Calculated properties

In₃PSb₂ (P3m1), Sn at the In position (Sn_In) (next to 1 P and 3 Sb), 1/12 substitution by SCAN (remark: doubtful: it includes the strain energy of another functional's geometry) → substitutional energy 0.81 eV
Hf₂CSi (Pmn2₁), Al at the Si position (Al_Si), 1/8 substitution by rev-vdW-DF2 (remark: doubtful: it includes the strain energy of another functional's geometry) → substitutional energy 0.98 eV